CuPt-ordered Ga2AsSb [R3m] | HSE06 (remark: doubtful: it includes the strain energy of another functional's geometry) | enthalpy of formation -0.3 eV per atom
Nb4InC2O [P-6m2] | LDA (remark: doubtful: it includes the strain energy of another functional's geometry) | enthalpy of formation -1.0 eV per atom
orthorhombic PbBa2O4 [Pbam] | r2SCAN | enthalpy of formation -2.2 eV per atom
Ni4HgSb [C2/m] | PBEsol | enthalpy of formation 0.0 eV per atom
rhombohedral Sc2PO [R-3m] | optB88-vdW | enthalpy of formation -2.3 eV per atom
monoclinic Pb6SSe3Te2 [C2/m] | PET-OMAD-S (machine-learned potential) | enthalpy of formation -0.5 eV per atom
MnTiF6 [P-1] | PBEsol | enthalpy of formation -3.0 eV per atom
Li2CdSnTe4 [I-4] | PBEsol+D3 | enthalpy of formation -0.5 eV per atom
orthorhombic AgZnCaBa [Amm2] | r2SCAN+SOC | enthalpy of formation -0.2 eV per atom
CdSnZn2Te4 [I-4] | PET-OMat-S (machine-learned potential) | enthalpy of formation -0.3 eV per atom
Y3BiS4Se2 [Pm] | HSE06+D3(BJ) | enthalpy of formation -1.9 eV per atom
orthorhombic Fe2Ir2CaSrGe4 [C222] | PET-OMat-S (machine-learned potential) | enthalpy of formation -0.5 eV per atom
monoclinic Cr10WRe [C2/m] | PET-OMat-S (machine-learned potential) | enthalpy of formation 0.0 eV per atom
monoclinic Mg2Si2PSbAs2 [C2] | HSE06 | enthalpy of formation -0.3 eV per atom
GaAlIn2N4 [Pc] | PBEsol | enthalpy of formation -0.5 eV per atom
orthorhombic SnNi2Zr2 [Cmmm] | r2SCAN | enthalpy of formation -0.6 eV per atom